Simulation summary

Calculations on monoclinic SbSeS (C2/m) with hybrid DFT (HSE06) yield a calculated min. direct gap of 1.440 eV.
Calculations on rhombohedral ordered Hf0.5Ti0.5O2 (R-3m) with DFT (PBE) yield a volume of 10.2 Å3/atom.
With LAK, we obtain for cubic MnTe2 (Pa-3) (+1.5% biaxial strain in the (110) plane) a net magnetic moment μ of 1.19 μB/atom.
With PBE0@PBE, we obtain for monoclinic ordered In0.75Al0.25N (Pm) (+1.5% biaxial strain in the (100) plane, other dimensions held) a calculated min. direct gap of 1.883 eV.